Calculated properties

| crystal | symmetry | theory | result |
|---|---|---|---|
| C3 O1 Zr4 | Cmmm | r²SCAN | bulk modulus 227 GPa |
| Cu1 Ga3 La2 | Pmm2 | r²SCAN | mean Bader charge (La) 1.49 e; mean Bader charge (Cu) -0.67 e; mean Bader charge (Ga) -0.77 e |